Calculated properties

Within HSE06, CsRbPb2STe2 in Cm is found to have a computed band gap E_g of 1.36 eV.
Within HSE06, Ge1 S4 Sb2 in R-3m is found to have a computed band gap E_g of 0.78 eV.
In experiments on unstrained InS (orthorhombic, Pnnm), the band gap is 2.07 eV (4.2 K). Within optB88-vdW, indium(II) sulfide (InS) in R-3m (ε_biax = -2% in the (0001) plane) is found to have a computed band gap E_g of 1.04 eV.
Within HSE06, L21 NbCo2Al (ε_biax = +0.8% in the (001) plane) is found to have a computed band gap E_g of 0.00 eV.
Al3 Hf2 Mn1 Ti1 in P6mm (uniaxial strain ε = +2% along [11-20]) was studied in PBEsol, where its computed band gap E_g equals 0.00 eV.
In1 Ni2 Sb1 in P-6m2 was studied in BLYP, where its computed band gap E_g equals 0.00 eV.
Within PBEsol, Sc2CF2 MXene (constrained to the In2CF2 lattice) is found to have a computed band gap E_g of 1.22 eV.
Within HSEsol, Pb1 Se1 Sn1 Te1 in Pmc2_1 is found to have a computed band gap E_g of 0.66 eV.
Within HSE06, Ge1 Se1 Th1 in I4/mmm is found to have a computed band gap E_g of 0.00 eV.
Within rVV10, Cl4 Mo1 O1 Tl1 in C2 (biaxially strained by +1.5% in the (100) plane, cell otherwise fixed) is found to have a computed band gap E_g of 0.44 eV.
Within HSE06, Be3 Se4 Zn1 in P-43m is found to have a computed band gap E_g of 3.59 eV.
Within HSE06, Mg1 S1 Se3 Sn3 in R3m (constrained to the Sn3CdSSe3 lattice) is found to have a computed band gap E_g of 0.45 eV.
Within HSE12+SOC, PtAu2 in I4/mmm is found to have a computed band gap E_g of 0.00 eV.
When HfSiO4 (amorphous) is measured, the band gap is 6.0 eV. HfSiO4 in F-43m was studied in mBEEF, where its computed band gap E_g equals 5.12 eV.
Within LDA, sodium acid fluoride (NaHF2) in R-3m is found to have a computed band gap E_g of 6.87 eV.
KInI2 in R3m was studied in BEEF-vdW, where its computed band gap E_g equals 2.56 eV.
In experiments on CaF2 (Fm-3m), the band gap is 12.0 eV (fluorite). Within WC, cubic calcium difluoride is found to have a computed band gap E_g of 7.27 eV.
Within evGW@r2SCAN, Mg1 S6 Sr5 in C2/m is found to have a computed band gap E_g of 4.50 eV.
When unstrained MgSe (zinc blende, F-43m) is measured, the band gap is 4.05 eV (300 K). zinc-blende magnesium selenide (+3.6% shear, axes [001] and [110]) was studied in SCAN0, where its computed band gap E_g equals 4.53 eV.
Nb1 Ni1 Ta1 Zn1 in P4mm was studied in r2SCAN, where its computed band gap E_g equals 0.00 eV.
Within SOGGA11, Mo7 V1 in P4/mmm is found to have a computed band gap E_g of 0.00 eV.
Hf3 S8 Sn1 in P-3m1 was studied in rVV10, where its computed band gap E_g equals 0.00 eV.
Al3 As1 Ga2 P4 in Imm2 (under an applied pressure of 4 GPa) was studied in GW (G₀W₀@r2SCAN), where its computed band gap E_g equals 2.16 eV.
Al2 Ba3 O9 Zr1 in P-3m1 was studied in PBEsol, where its computed band gap E_g equals 0.00 eV.
Within HSE06, Ca1 La2 N1 Pt1 in P4/mmm is found to have a computed band gap E_g of 0.00 eV.
In the lab, Zn2SiO4 (willemite, R-3) shows a band gap of 5.4 eV. Within HSE06, Zn2SiO4 in Fd-3m is found to have a computed band gap E_g of 4.55 eV.
Within optB88-vdW, Br6 Cu1 Hf1 Li1 in R3 (+2.25% shear, axes [1-100] and [0001]) is found to have a computed band gap E_g of 1.93 eV.
Within TM, L12 TaRh3 (+4.5% shear, axes [110] and [001]) is found to have a computed band gap E_g of 0.00 eV.
Ag1 Cu1 Hg1 Se2 Sn1 Te2 in C2 (ε_biax = +0.8% in the (010) plane) was studied in PBEsol, where its computed band gap E_g equals 0.00 eV.
Al5 Sr1 in F-43m was studied in PBEsol, where its computed band gap E_g equals 0.00 eV.
Measurements on unstrained Mg2SiO4 (forsterite, Pnma) find a band gap of 8.7 eV (300 K, normal-incidence specular reflectance). dimagnesium silicate (Mg2SiO4) in P-3m1 (ε_biax = +0.5% in the (0001) plane) was studied in HSE06, where its computed band gap E_g equals 6.63 eV.
Within evGW0@PBEsol, Al4 S2 Se1 Te1 in R3m (under an applied pressure of 2 GPa) is found to have a computed band gap E_g of 1.11 eV.